Computed values

According to r2SCAN + T-matrix, In on Ga's site in alpha-Ga2O3 (R-3c) (neutral) (remark: not checked against measurements) has a lowest resonant phonon-scattering frequency (sharp or broad, from the scattering phase shifts) of 4.1 THz.